crystal	space group	method	larger of the electron and hole Fröhlich coupling constants, using r2SCAN phonons
AcTaO4	I41/a	r2SCAN's bands and phonons, by Fröhlich's formula	5.2